In-Ga-Zn oxide (amorphous, 1:1:2 metal atomic ratio), O atom (bonded to 2 In and 1 Ga at 1.86 to 2.11 Å), quenched structure 7, no defects by LAK on r2SCAN geometries (remark: such values missed their lab check; a learned potential made the glass) → ¹⁷O quadrupolar coupling constant C_Q 4.17 MHz
amorphous In-Zn oxide (In:Zn = 1:2), O atom (neighbours Zn at 1.95 Å (which has 4 O), Zn at 1.98 Å (4 O), In at 2.09 Å (5 O), In at 2.21 Å (5 O)), defect-free, quenched sample 3, 1 eV broadening, energy scale calibrated to ZnO's measured peak by r2SCAN with half a core hole (remark: such values missed their lab check; a learned potential made the glass) → onset energy of the oxygen K-edge NEXAFS spectrum at the 0.25 Mb level 531.59 eV, center of mass of the O K-edge XAS spectrum between 528 and 548 eV 538.85 eV, O K-edge XANES peak energy (peak 1 of 3) 533.4 eV, energy position of oxygen K-edge XANES peak 2 of 3 537.1 eV, O K-edge photoabsorption peak location (no. 3 of 3) 545.5 eV
non-defective Si-N bond near the Si3N4-on-Al0.25Ga0.75N interface (polar faces), 1.1 Å into the amorphous Si3N4 from interface 2, the N face, (000-1), of Al0.25Ga0.75N against Si3N4, total charge 0, reaction: Si-N + H2 → Si-H + H-N by RPBE (remark: one path at one site in one model; the bonds that change differ from those named; not checked against measurements) → Ea,fwd 2.51 eV, reverse reaction barrier 2.07 eV, ΔE = E_final − E_initial 0.44 eV
reaction Ru(C2H5)Cp(CO)2* → RuCp(CO)2* + C2H5* on Ru(10-15) by harmonic transition-state theory on RPBE//rev-vdW-DF2 (remark: an adsorbate's ring lies on the surface, and has nearly left its metal) → log10 kb (s⁻¹ per site, unit coverages) at 300 °C -14.2
HfZrO4 (Pc), Ga on Hf's site next to a vacancy of O, polar orthorhombic phase, Hf and Zr in alternate (001) planes, charge +2, spin 1/2, on the O site with 2 Hf and 1 Zr at a mean 2.11 Å, about C1 symmetry, nucleus: Ga with 5 O at 1.88 to 2.12 Å, part of the defect, 2.01 Å from the atom with the most spin by hybrid DFT (HSE06) (remark: the sign means little, as η is near 1) → nuclear quadrupole coupling constant (NQCC) of gallium-69 18.9 MHz, asymmetry of the EFG tensor 1
Ga_Hf near the a-HfO2/a-InGaZnO4 interface, d = 5.9 Å from interface 2 into a-HfO2, local coordination 7 × O by hybrid DFT (HSE06) (remark: one site in one model; this method missed its lab check) → isotropic O-17 hyperfine coupling constant of the atom with the largest spin density, charge state 0 -70.3 MHz
In-Ga-Zn oxide (amorphous, 1:1:4 metal atomic ratio), In atom (with a share of the trapped electrons; neighbours O at 2.05, 2.13, 2.18 and 2.19 Å; nearest metal Zn at 2.84 Å; 6.68 Å from the defect) at interstitial H (charge -1; as a hydroxyl; nearest metals Zn at 2.5 Å, Zn at 2.5 Å, Zn at 2.5 Å, Zn at 2.8 Å and Ga at 3.2 Å) by LAK ΔSCF on r2SCAN geometries (remark: not checked against measurements; a learned potential made the glass; it may ionize in a larger cell; metals trap two of the electrons, and in HSE06 such forms are almost never as stable as charge +1; without the cell's charged background, about 0.2 eV higher per unit of positive charge) → In 3d XPS binding energy shift vs. the mean over In atoms in the defect-free film -0.52 eV
bixbyite yttria, germanium on the yttrium site neighboring silicon on the yttrium site, charge -2, on the Y site with 6 O at 2.25 to 2.33 Å, atom: Ge with 2 O at 1.95 to 1.97 Å and 1 Si at 2.58 Å, part of the defect by PBEsol ΔSCF on r2SCAN geometries (remark: such values missed their lab check) → Ge 2p BE shift referenced to the germanium-on-yttrium defect with charge +1 -2.65 eV
interstitial H near the interface of SiO2 on relaxed Si0.75Ge0.25(001), 5.8 Å into the amorphous SiO2 from interface 2, bonded to 1 O at charge +1, bonded to 1 Si at charge -1 by hybrid DFT (HSE06) (remark: one site in one model; one charge is only metastable; its depth differs with its charge; this method missed its lab check) → Et − Ev (0/-1), a-SiO2 3.95 eV, thermodynamic transition level (0/-1), energy below the conduction band minimum of amorphous SiO2 3.52 eV
Al1 Pt1 (P2_13), freestanding 1.22 nm (100) film, ordered adsorption of 4.2 O atoms per nm² on the upper surface of a film 10 atomic layers thick, both surfaces ending in Al/Pt and cut 0.92 Å above the next Al/Pt layer, current flow at 300 K along the in-plane <100> direction that conducts better by PBEsol + non-self-consistent spin-orbit coupling on rescaled r2SCAN geometries (remark: not checked against measurements) → width-normalized ballistic conductance at ΔEF = -0.2 eV 4.39 G₀/nm, width-normalized ballistic conductance at ΔEF = -0.1 eV 4.28 G₀/nm, width-normalized ballistic conductance at ΔEF = +0.1 eV 3.20 G₀/nm, width-normalized ballistic conductance at ΔEF = +0.2 eV 3.69 G₀/nm
Pd diffusion in bulk Rh by DFT (r2SCAN) (remark: this method missed its lab check) → energy of Pd in the substitutional position above its ground-state configuration there 0.00 eV, energy of the Pd–vacancy pair on the Rh lattice sites above the Pd ground-state configuration there 1.71 eV
V_P near the interface of HfO2 with the In-terminated (001) face of InP, 2.0 Å into the InP from interface 2, the lower cation-terminated (001) face of InP against HfO2, at a site bonded to 4 In by hybrid DFT (HSE06) (remark: one site in one model; a metastable level; this method missed its lab check) → vertical trap level above EV of InP, charge state +3 → +2 1.18 eV, structural relaxation energy after vertical charging, q = +3 to q = +2 0.55 eV, vertical trap level above EV of InP, charge state +2 → +3 -0.02 eV, structural relaxation energy after vertical charging, q = +2 to q = +3 0.65 eV, ΔQ (+3/+2) 7.6 amu^½ Å
aqueous cleavage of the Sn-O bond of Sn(CH3)(OH)2-OSn(OH)2CH3 (a cluster model of a tin-oxo resist) by acetic acid, 3 added explicit waters, c(etchant) = 1 mol/L, via initial addition of the new group to the metal by ωB97M-V/C-PCM//B3LYP-D4 (remark: this method missed its lab check; rough, as its top isn't a saddle; the metal has fewer neighbors than in many solids, so may react far more easily than its film; the metal may hold too few waters; ωB97M-V's barriers on metals are below measured ones; forms with a further bridge, which can be much lower, were left out) → largest free energy barrier at 25 °C measured from the reactants or any preceding minimum 40.0 kJ/mol, decadic logarithm of the Eyring–Polanyi rate per bond in s⁻¹ at 25 °C with etchant at 1 mol dm⁻³ 5.8
HfO2 (hafnia) (Pca2_1), fluorine on the oxygen site neighboring scandium on the hafnium site, energetically preferred configuration in each charge state by DD-r2SCAN (remark: not checked against measurements) → relaxation volume of the defect with charge 0 0.3 Å3, slope of the defect formation energy versus biaxial strain in the (001) plane (tensile positive) for charge state 0 10 meV/%, strain derivative of the defect formation energy under uniaxial tension along [100], charge state 0 4 meV/%
H diffusion along the coincidence interface of Cu(111) with N-terminated wurtzite AlN(000-1), matched at 13:9 surface cells, rotated by 13.9°, AlN strained by -2.2% and -2.2% by DFT (r2SCAN) (remark: this method missed its lab check; an idealized interface; some host atoms leave their sites in the lowest form; the cell's two interfaces act on each other across the thin layer) → sum of migration energy along [-101] and any defect formation energy 1.01 eV, sum of migration energy along [1-21] and any defect formation energy 1.01 eV, minimum activation energy over directions, referenced to bulk diffusion 0.65 eV, effective boundary activation energy with segregation, Qgb + E_seg, minus the bulk activation energy (lowest-Q direction) -0.40 eV
silicon (001) (clean, 2x1 reconstruction), band of the bend of GeH bonded to three Si (2 modes per cell) at the reacting site after the step SiH4(g) → SiH3* + H* (at neighbouring atoms of two dimers in one row (bare Ge and bare Ge)), slab model with a cell area of 2.4 nm² by r2SCAN+rVV10 (remark: not checked against measurements; the product may have lower forms) → infrared intensity per cell for polarization perpendicular to the surface 0.0 km/mol
deposition of platinum on Pt(111) by thermal ALD cycles of Pt(CH3)2(1,5-C8H12)/H2, doses: 10 Pa for 2 s then 100 Pa for 10 s, with 5 s purges, cod: 1,5-cyclooctadiene by a mean-field microkinetic model on optB88-vdW//rev-vdW-DF2 (worse than guessing on published processes) (remark: this model missed its lab check; the precursor already loosens a ligand as it lands; the model has no sink for the precursor's carbon, so any that stays limits growth; no growth of Pt; that may be false, as this functional puts deposition too far uphill) → net Pt loading per cycle at T = 100 °C 0.00 atoms/nm²
Al1 N2 Ti1 (I4_1/amd), Br_i diffusion, ground state Br_N with the N atom pushed out, fast direction lying in (001), p(HBr) = p(H2) = 1 bar, infinite dilution, compound formation suppressed by r2SCAN + harmonic transition-state theory (remark: not checked against measurements; the small cell strains the interstitial, raising its energy; the small cell strains the saddle, raising its energy; one saddle of the network is mostly a move of host atoms, with an assumed prefactor; a lower path may have been missed) → log₁₀ of the permeability Φ (atoms m⁻¹ s⁻¹) at 100 °C -182.3, log₁₀ of the permeability Φ (atoms m⁻¹ s⁻¹) at 400 °C -93.9, log₁₀ of the permeability Φ (atoms m⁻¹ s⁻¹) at 800 °C -52.8
zinc-blende GaAs (F-43m), B on Ga's site next to Ga on As's site, in its lowest form at each charge by DFT (r2SCAN) (remark: the spin is unsure) → relaxation volume of the defect with charge 0 -15.3 Å3, (dE_f/dε_∥)_min over orientations, (001) biaxial strain, tension positive, q = 0 35 meV/%, upper bound over defect orientations of the formation energy change per unit tensile biaxial strain in the (001) plane, defect charge 0 102 meV/%, strain derivative of the defect formation energy for uniaxial stress along [110] (tensile strain positive), charge state 0, minimum over defect orientations 8 meV/%, dE_f/dε for uniaxial stress ∥ [110] (ε > 0 in tension, q = 0, max. over orientations) 87 meV/%
single V atom adsorbed on graphene by transition-state theory on r2SCAN+rVV10 (remark: this method missed its lab check on barriers; only a scale, as the barrier is under 3 kT) → per-path rate constant for hopping in the lowest-barrier direction at 400 °C 9.7e+10 s⁻¹
CH2OH adsorbed on Mo(110) precovered with 5.3 Cl per nm², 1.12 nm² cell by RPBE//rev-vdW-DF2 (remark: the same calculation in rev-vdW-DF2 missed its lab check on clean surfaces; the layer rearranges into a higher form than its reference, and a lower one may exist) → formation energy E_f with respect to gaseous CH4, H2O and H2 2.00 eV, E_ads − E_ads(clean surface), positive if weaker 0.67 eV
solvated second intermediate (INT2) in F⁻ cleavage of the Si-N bond of cluster SiF3-N(CH3)2 (SiCN model) in aqueous solution, 3 further explicit waters, etchant at 1 mol/L, associative path; at this point: adduct by B3LYP-D4/C-PCM → Si(central)–N(leaving) bond length 1.839 Å, new Si–O bond length 1.961 Å, ∠(new ligand–central atom–leaving group) 88 °
α-tellurium dioxide (P4_12_12), selenium on the oxygen site, chemical potentials referenced to the elemental phases by rev-vdW-DF2 with HSE06 band edges (remark: not checked against measurements) → energy of defect formation with the Fermi level at the gap centre 3.18 eV, energetically most favorable charge state, Fermi level halfway between VBM and CBM 0.00 e
α-aluminum oxide, fluorine on the oxygen site, total magnetic moment 1 μB for q = 0 and 0 μB for q = -1 by HISS (remark: one charge is never the lowest (negative U); it has rearranged away from the named sites) → ΔQ (0/-1) 5.75 amu^½ Å, largest atomic displacement between the 0 and -1 charge states 0.92 Å